Computed values

Q: What does GW (G₀W₀@PBEsol) give for zinc-blende GaP (space group F-43m, #216) (+1.5% (001) biaxial strain, out-of-plane dimension fixed)?
A: The theoretical energy gap is 1.94 eV.
In the lab, unstrained GaP (zinc blende, F-43m) shows a band gap of 2.26 eV (indirect).